With HISS, we obtain for MgCd4Se5 [R3m] (+2.4% biaxial strain in the (0001) plane, other dimensions held) a calculated band gap of 2.03 eV.

With DFT (r2SCAN), we obtain for barium hafnium tin oxide (Ba4HfSnO8) [No. 65] a calculated density of 7.006 g cm⁻³, a mean nearest-neighbour (NN) spacing of 2.240 Å, a lattice parameter a of 5.866 Å, a unit-cell edge length b of 13.43 Å, a unit-cell edge length c of 5.865 Å and an average bond length from Sn to its 6 closest atoms of 2.082 Å.

Calculations on Sr2Zn3CdO6 [C2] with DFT (r2SCAN) yield a volume per atom of 13.0 Å^3/atom.

Calculations on LuGe2NbO8 [No. 82] with rMS-RPBEl yield a volume per atom of 10.7 Å^3/atom.

With TM, we obtain for titanium tantalum carbide (Ti7TaC4) [No. 160] a DOS near EF (about ±0.4 eV) of 0.570 states/eV per atom.

Calculations on AgPdAl2 intermetallic [No. 225] with hybrid DFT (HSE06) (remark: doubtful: it includes the strain energy of another functional's geometry) yield an enthalpy of formation of -0.53 eV/atom.

Calculations on spinel CdIn2O4 [Fd-3m] (+1% uniaxial strain along [001]) with PET-OMat-S (machine-learned potential) yield a lowest q = 0 optical phonon frequency ν_opt (minus sign if imaginary) of 80.66 cm-1.

With DFT (PBEsol), we obtain for ruthenium nickel platinum oxide (Ru2NiPtO8) [No. 71] (on the lattice of Ru2PdPtO8) (remark: without LO-TO splitting) a maximum zone-center phonon frequency (no LO-TO splitting) of 699 cm-1.

With DFT (PBEsol), we obtain for cesium potassium selenide (CsKSe) [No. 131] an incompressibility of 15 GPa.

With SevenNet-l3i5 (machine-learned potential), we obtain for potassium hexafluorotantalate (KTaF6) [No. 225] a volume per atom of 23.7 Å^3/atom.

Calculations on Mg6ZnSe3Te4 [R3m] with PET-MAD-S 1.6 (machine-learned potential) yield a lowest q = 0 optical phonon frequency ν_opt (minus sign if imaginary) of 21.36 cm-1.

With DFT (PBEsol), we obtain for SrPb2Bi intermetallic [No. 123] (-0.8% biaxial strain in the (110) plane) (remark: without LO-TO splitting) a maximum zone-center phonon frequency (no LO-TO splitting) of 130 cm-1.